Calculated properties

* tetragonal (P42/nmc) Hf0.5Zr0.5O2 with Sn on 6.25% of the cation sites, stress-free, one quasi-random Hf15Zr15Sn2O64 cell: r²SCAN+rVV10 Z*(Sn), mean 4.40 e, Z*(Hf), mean 5.29 e, Z*(Zr), mean 5.39 e, Z*(O), mean -2.64 e
* the transition state of the gas-phase protolysis WF6 + CH3OH → W(CH3O)F5 + HF, singlet path: ωB97X-D3(BJ) incipient H–F bond distance 1.06 Å, BO_Mayer(H–F) of the forming bond 0.62
* an SnS-type monolayer of GeS, at +4% strain along the zigzag axis with the other axis held, in a form with no polar shift, on the polar form's lattice: r²SCAN+rVV10 (remark: not checked against measurements) relative energy (polar phase set to zero) 811.30 meV per 4-atom cell
* W at the [1$\bar{1}$0] Σ11 (113) symmetric tilt grain boundary in bcc Mo, one solute per 0.99 nm² of boundary area: r²SCAN (remark: only its sign was checked against measurements) change in Griffith work of interfacial separation per solute atom (Rice-Wang, negative if embrittling), solute at the energetically preferred site on either fracture surface -0.02 eV, work of separation with solute minus that without, per area (solute at the most stable site of either fracture surface) 0.00 J/m2
* bare α-Al2O3(0001), O atom (bonded to C; one of 3 alike) of intact adsorbed W(CO)6, coverage 0.73 per nm²: r²SCAN ΔSCF on r²SCAN+rVV10 geometries (remark: its lab check passed, but had no case like this; less sure, as electrons probably drifted into a level that the hole pulls down) O 1s BE (vs. E$_{vac}$ of the adsorbate-free surface, one-point calibration to experiment) 540.67 eV, O 1s CLS relative to the substrate component 5.33 eV, O 1s core-level shift from the substrate line (final-state part only) -0.21 eV
* InGaZnO$_4$ [P2/m, #10], point defect $\mathrm{Zn_{In}}$, cation-ordered model, 6-fold O-coordinated In site, mean neighbour distance 2.19 Å, spin moment 2 μB at charge +1 and 1 μB at charge 0: HISS (remark: from an extrapolated curve; such values missed their lab check) lattice relaxation energy in charge state +1, starting from the relaxed structure of charge state 0 1.15 eV
* polar orthorhombic (Pca21) HfO$_2$ with Ba on 6.25% of the cation sites and Mo on 6.25% of the cation sites, fully relaxed, one Hf$_{28}$Ba$_2$Mo$_2$O$_{64}$ special quasirandom structure (SQS), single-domain, x_1 along the long axis and x_3 along P, with P referenced to fluorite: GGA-PBEsol (remark: not checked against measurements) substrate-clamped piezoelectric response d33,f along c -6.25 pm/V
* dissociative electron attachment to gas-phase GeClI$_2$ yielding Cl⁻ and GeI$_2$: PBE0-D3(BJ)//ωB97X-D3(BJ) (remark: not checked against measurements) thermodynamic energy threshold E$_{thr}$ at 0 K -1.22 eV
* adsorbed HCOOH on a-Si$_2$N$_2$O with coverages of 1.7 nm⁻² NH$_2$, 3.4 nm⁻² OH and 3.4 nm⁻² NH, molecular adsorption, coverage 0.85 nm⁻²: r²SCAN+rVV10 (remark: not checked against measurements; one small patch, and a learned potential made the glass; the surface is metastable, as it has a lower form) adsorption energy (negative if bound) -0.96 eV
* diamond (C), point defect $\mathrm{Hg_{C}}$, overall spin moment 3 μB when the defect charge is +1, 2 μB when it is 0: DD-r²SCAN (remark: the spin is unsure; such values missed their lab check) E$_{em}$^vert (e⁻ capture, initial q = +1) 3.53 eV, optical ionization energy (vertical) for electron detrapping from charge 0 3.82 eV, vertical emission energy for radiative capture of a hole by the defect in charge state 0 1.76 eV, vertical valence-band-to-defect transition energy, initial charge +1 2.06 eV
* MoSi$_2$ [I4/mmm, #139], self-supporting film (orientation (001), thickness 1.95 nm), 15 atomic planes, Si termination top and bottom, bulk-truncated d$_{12}$(Si–Mo) = 1.29 Å, 300 K, I ∥ [110]: PBEsol on rescaled r²SCAN geometries (remark: not checked against measurements) ballistic conductance per unit width 5.61 G₀/nm, ballistic conductance per unit cross-sectional area 0.223 ×10¹⁵ S/m², ballistic conductance per unit area relative to bulk 1.83, conductivity relative to bulk at the same constant relaxation time 1.58
* the gas-phase reaction Hf(OEt)4 → Hf(OEt)3 + OEt: CCSD(T)//PBE0-D3(BJ) (remark: not checked against measurements) enthalpy of bond dissociation at 298 K 499.3 kJ/mol
* BCl3 adsorbed on bare Cu(111), coverage 1.14 per nm², intact: r²SCAN+rVV10 (remark: this method missed its lab check) adsorption energy (negative if bound) -0.73 eV
* AlN(10-10), with one OH on each top Al and one H on each top N, N atom (in C6H18HfN3; bonded to 2 C and Hf; one of 3 alike) of the adsorbed product of the step O-H* + Hf(NMe2)4 → O-Hf(NMe2)3* + HNMe2, coverage 1.08 per nm²: r²SCAN on r²SCAN+rVV10 geometries (remark: the surface is metastable, as it has a lower form; the product may have lower forms) ground-state QTAIM charge of N -1.31 e, Bader charge on N in the core-hole state, including the charge of the hole -1.20 e, core-hole-induced increase in the adsorbate's Bader electron count (overestimates CT) 0.13, initial-state N 1s CLS range over like atoms (max − min) 0.22 eV
* wurtzite AlN co-doped with Mg (25% of cation sites) and Zr (25% of cation sites), relaxed lattice parameters and positions (zero stress), one Al$_{24}$Mg$_{12}$Zr$_{12}$N$_{48}$ SQS, no configurational averaging: r²SCAN+rVV10 average effective coordination number of Al 3.9, mean Al bond length 1.906 Å, average effective coordination number of Mg 3.9, mean Mg bond length 2.079 Å, average effective coordination number of Zr 4.0, mean Zr bond length 2.073 Å
* W (110), bare, reaction [CHO2]* + HfCp(NMe2)3 → NMe2* + [CHO2]Hf(C5H5)(NMe2)2* (HfCp(NMe2)3 = (cyclopentadienyl)tris(dimethylamido)hafnium) at a full inhibitor layer of HCOOH (bound by HCOOH → CHO2* + ½ H2; 7.4 per nm²), 1.48 nm² supercell: optB88-vdW//r²SCAN+rVV10 (remark: not checked against measurements; from a constrained structure, not a true saddle) transition-state energy relative to the separated reactants 4.11 eV, activation barrier from the adsorbed state 5.10 eV